Calculated properties

Q: What does WC give for Sr3As4 (Fdd2) (on the lattice of Sr3P4)?
A: The hole eff. mass (directional harmonic avg.) is 0.758 m0.